Computed values

The H_O defect in beta-gallium oxide (C2/m) (three-coordinate oxygen site bonded to two tetrahedral gallium atoms, defect charge +1, 1 × 10²⁰ defects per cm³, scattering by free carriers excluded, orientationally averaged) was studied in r2SCAN + T-matrix and Boltzmann transport (remark: this method missed its lab check on dopants that give free carriers; the defect's scattering is probably a little low; probably a little high, from the phonon mesh), where its reduction of the lattice thermal conductivity at 300 K equals 9.5 % and its added thermal resistivity at 300 K equals 5.6 m K/kW.

The P_O defect in indium gallium zinc oxide (ZnInGaO4) (R3m) (ordered model, O site with 3 Ga and 1 Zn neighbors, q = -1, defect density 1e20 cm⁻³, without phonon-carrier scattering, isotropic average) was studied in HSE06 (partly with r2SCAN force constants) + T-matrix and Boltzmann transport (remark: the same calculation in r2SCAN missed its lab check on dopants that give free carriers; the defect's scattering is probably a little low; the real, disordered material conducts heat much less well; probably a little high, from the phonon mesh), where its reduction of the lattice thermal conductivity at 300 K equals 34 % and its added thermal resistivity at 300 K equals 20 m K/kW.

Cd on In's site in zinc-blende InP (F-43m) (charge -1, no free-carrier scattering, 1e20 defects/cm³) was studied in HSE06 (partly with r2SCAN force constants) + T-matrix and Boltzmann transport (remark: the same calculation in r2SCAN missed its lab check on dopants that give free carriers; the defect's scattering is probably a little low), where its reduction of the lattice thermal conductivity at 300 K equals 30 % and its added thermal resistivity at 300 K equals 6.0 m K/kW.

Within r2SCAN + T-matrix and Boltzmann transport, the Sr_Si defect in 3C-silicon carbide (F-43m) (charge state +2, 2 unpaired electrons, free-carrier scattering neglected, defect concentration 1 × 10²⁰ cm⁻³) (remark: this method missed its lab check on dopants that give free carriers; the defect's scattering is probably a little low; leaves out scattering by the defect's spin or reorientation; may not be converged in the phonon mesh) is found to have a reduction of the lattice thermal conductivity at 300 K of 65 % and an added thermal resistivity at 300 K of 3.6 m K/kW.

Within HSE06 (partly with r2SCAN force constants) + T-matrix and Boltzmann transport, the I_C defect in diamond (carbon) (defects of charge +1 at 1 × 10²⁰ cm⁻³, no scattering by free electrons or holes) (remark: the same calculation in r2SCAN missed its lab check on dopants that give free carriers; from a small supercell, whose images affect the defect strongly; the force constants are rough) is found to have a reduction of the lattice thermal conductivity at 300 K of 86 % and an added thermal resistivity at 300 K of 2.3 m K/kW.

The Ge_Si defect in β-silicon nitride (charge state -2, off-site Ge (interstitial–vacancy-like), free-carrier scattering neglected, defect concentration 1×10²⁰ cm⁻³, directionally averaged) was studied in r2SCAN + T-matrix and Boltzmann transport (remark: this method missed its lab check on dopants that give free carriers; the defect's scattering is probably a little low; may not be converged in the phonon mesh; this method makes the pure crystal's conductivity far too high; a defect's relative effect may be much too large), where its reduction of the lattice thermal conductivity at 300 K equals 61 %.

The Sb_B defect in zinc-blende boron phosphide (F-43m) (defects of charge +2 at 1 × 10²⁰ cm⁻³, no scattering by free electrons or holes) was studied in PBEsol (partly with r2SCAN force constants) + T-matrix and Boltzmann transport (remark: the same calculation in r2SCAN missed its lab check on dopants that give free carriers; from a small supercell, whose images affect the defect strongly), where its reduction of the lattice thermal conductivity at 300 K equals 72 % and its added thermal resistivity at 300 K equals 5.2 m K/kW.

The Br_Si defect in diamond cubic silicon (defects of charge +1 at 1 × 10²⁰ cm⁻³, no scattering by free electrons or holes) was studied in PBEsol (partly with r2SCAN force constants) + T-matrix and Boltzmann transport (remark: the same calculation in r2SCAN missed its lab check on dopants that give free carriers; rough, as its electronic state depends on the k-points), where its reduction of the lattice thermal conductivity at 300 K equals 60 % and its added thermal resistivity at 300 K equals 11 m K/kW.